First-principles data

At the vdW-DF3-opt2 level, hexagonal MoNbS$_{4}$ (P$\bar{6}$m2) shows a volumetric mass density of 4.76 g/cm³, a decomposition energy ΔE$_{d}$ (compound minus competing phases) of 20 meV/atom and a DOS at the Fermi level of 0.45 per eV per atom.